When Ba3ErRu2O9 [P63/mmc] is calculated with r2SCAN and HSE06, the static dielectric constant κ is 23.6.
When YSbO₄ [P1̄] is calculated with r²SCAN, the static dielectric constant κ is 13.9.